formula & symmetry & case & method & remark & substitution energy [eV] \\
\hline
Bi₂Sb₂Se₃Te₃ & - & sulfur dopant on a selenium site (3-fold site) in a sheet, 1 in 6 & PBEsol+D3 & doubtful: it includes the strain energy of another functional's geometry & 0.01 \\
TlHSnF6 & P1 & Sb substituting for Sn, 1 in 4 & PBEsol & doubtful & 1.68 \\